OH/H-terminated GaN(10-10) (OH on every top Ga, H on every top N) with 6.1 OH nm⁻² exchanged for Br, reaction OH(surface) + HBr(g) → Br(surface) + H2O(g), periodic surface cell, 0.99 nm² in area by r2SCAN+rVV10 (remark: not checked against measurements) => avg. reaction energy, zero to current coverage -0.41 eV, average reaction energy from 4.1 per nm² to this coverage -0.13 eV
zinc-blende gallium arsenide [F-43m, cubic], N_As-Ga_As, charge-state-specific ground-state geometry by DD-r2SCAN => relaxation volume at charge -1, Fermi level at the top of the valence band -25.2 Å3, Ω_rel for q = -1 with E_F at the conduction-band minimum -43.4 Å3, lowest (most negative or least positive) strain derivative of the formation energy among defect orientations, (001) biaxial tension, charge state -1, Fermi level at the valence band maximum 90 meV/%, (dE_f/dε_∥)_max over orientations, (001) biaxial strain, tension positive, q = -1, E_F = E_VBM 157 meV/%, rate of change of the formation energy with uniaxial-stress tensile strain along [110], q = -1, Fermi energy at the valence band edge, lowest value over orientations 39 meV/%, maximum strain derivative of the defect formation energy over orientations, uniaxial tension along [110], charge state -1, Fermi level at the VBM 78 meV/%
anatase TiO2 [I41/amd], Mg on Ti's site next to interstitial H, charge -1, C1 but nearly Cs symmetry, local vibrational mode: the highest of 2, mainly a stretch of O-H by r2SCAN meta-GGA => deuterium isotopic shift Δν in the harmonic approximation (D substituted for the defect H) -987.1 cm^-1, ν(H)/ν(D) (harmonic, H → D at the defect) 1.375, Δω_harm (¹⁶O → ¹⁸O at an O site 0.97 Å from the defect H) -11.3 cm^-1
Mg in place of one Ru atom in the top plane of the Ru(10-11) surface by r2SCAN+rVV10 on rescaled rev-vdW-DF2 geometries (remark: the same calculation in rev-vdW-DF2 missed its lab check on pure metals) => energy to replace one ruthenium atom with magnesium using the elemental solids as reservoirs -1.14 eV, E_seg (vs. equivalent site 4.4 Å deep, negative when this site is preferred) -1.79 eV
Nb at the Cu(111)/TaN(0001) coincidence interface with N-terminated WC-type TaN, 0.66 nm² of interface per solute atom, surface cell ratio 4:3, relative rotation 30°, residual TaN strain -0.6% / -0.6% by r2SCAN meta-GGA (remark: not checked against measurements; an idealized interface, with no sites tried inside the TaN; may depend strongly on the coverage; the two sides sheared, so it depends on the coverage; the fracture surfaces are metastable) => free-surface segregation energy of a solute from a substitutional site in bulk Cu to the Cu fracture surface (negative if bound) -0.04 eV
a-GeSe, reaction Ge-Se + NH3 → Ge-NH2 + H-Se of one molecule with one Ge-Se bond, for one 2.51 Å Ge–Se bond selected for low product energy, attacked Ge coordinated by 3 Se, leaving Se by 2 Ge, Ge–Se–Ge angle 101° by PBE0-D3(BJ) on r2SCAN+rVV10 geometries (remark: barely checked against measurements; a learned potential made the glass; probably about 0.2 eV too low, to judge by coupled cluster on molecules; the attacked bond doesn't fully break) => energy of the transition state with respect to the separated reactants (free molecule and glass) 1.58 eV, activation energy relative to the molecule's lowest-energy state next to the bond 1.36 eV
MgO [Fm-3m], Al on Mg's site next to B on Mg's site, charge +1, spin 1/2, about Cs symmetry, nucleus: B with 3 O at 1.53 Å and 3 Mg at 2.53 Å, part of the defect and with the most spin by DD-PBE0 on HSE06 geometries => isotropic hyperfine parameter a for ¹¹B 667 MHz, ¹¹B anisotropic hyperfine constant b (A∥ = a + 2b) 39.3 MHz, boron-11 quadrupole coupling constant (QCC) -1.61 MHz, local spin population from Voronoi analysis 0.675 electrons
SiF3N(CH3)2_ad → N(CH3)2_ad + SiF3_ad on ZrSi2(021) (Si-term., c < a < b) by harmonic transition-state theory on optB88-vdW//rev-vdW-DF2 (remark: the same calculation in rev-vdW-DF2 missed its lab check on barriers; DFT didn't follow the whole path) => log10 of the forward rate constant in s⁻¹ at 200 °C 5.0, log10 of the forward rate constant in s⁻¹ at 300 °C 6.0, log10 of the forward rate constant in s⁻¹ at 400 °C 6.7, log10 of the site-normalized backward rate constant in s⁻¹ at unit coverages, 300 °C -2.4, common logarithm of the reaction probability per molecule striking the surface from the gas at 300 °C -5.7